With r2SCAN molecular dynamics, we obtain for the recoil ejection of Cl from the surface of hydrogen-terminated silicon (100)-(2×1) with singly capped dimer atoms and 0.8 × 10¹⁴ cm⁻² of chlorine in place of hydrogen (single recoil event of 5.013 eV, outermost Cl knocked outward at 0° to the surface normal, 1 Cl-Si bond to the substrate, 1.18 nm² supercell at 0 K) a force on Cl at 10.17 fs (positive back toward the surface) of 2.48 eV/Å, a force on Cl at 22.44 fs (positive back toward the surface) of 2.24 eV/Å, a force on Cl at 35.64 fs (positive back toward the surface) of 1.80 eV/Å, a force on Cl at 53.24 fs (positive back toward the surface) of 1.12 eV/Å and a force on Cl at 77.44 fs (positive back toward the surface) of 0.46 eV/Å.